Computed values

| crystal | space group | method | modulus of rigidity (G) [GPa] | modulus of elasticity [GPa] |
|---|---|---|---|---|
| orthorhombic HfTiCuGa2Al3 | No. 25 | PBEsol | 81 | 198 |